Simulation summary

Task: estimate the RPBE//r2SCAN+rVV10 result for the etch step (*Ge)GeHCl2 + H2O(g) → *GeH + GeHCl2(OH)(g) (H2O breaking the last Ge-Ge back bond) on H-covered Ge(111) with one adatom bound to each topmost Ge (1.25 nm² surface cell) (remark: r2SCAN+rVV10 missed its lab check on barriers).
Answer: E_act (adsorbed reactants → TS) 1.71 eV, barrier height relative to the separated reactants 1.73 eV and Ea,rev (from adsorbed products) 1.40 eV

Task: estimate the r2SCAN+rVV10 result for the reaction O-H* + O-Sn(OMe)3* → (O)2Sn(OMe)2* + MeOH (later ligand exchange; following O-H* + Sn(OMe)4 → O-Sn(OMe)3* + MeOH; the grafted Sn is bonded to one O and one OH of the surface) on amorphous SiO2 with 4.1 × 10¹⁴ OH groups/cm² (1.45 nm² supercell) (remark: this method missed its lab check on barriers; one patch of a glass that a learned potential made).
Answer: activation energy Ea 0.51 eV, activation barrier for the reverse reaction, starting from the adsorbed products 0.61 eV and overall energy barrier including desorption (largest rise from any state to a subsequent one) 0.92 eV